DFT results

We ran r2SCAN meta-GGA on CuIr2Mg5 (Pbam) and found that its density of states at the Fermi level with spin-orbit coupling is 0.36 per eV per atom and its spin-orbit-corrected cohesive energy E_coh is 3.36 eV per atom.